Computed values

formula & symmetry & theory & formation energy [eV per atom] \\
\hline
PPd$_{5}$Sb & P4/mmm & r²SCAN & -0.47 \\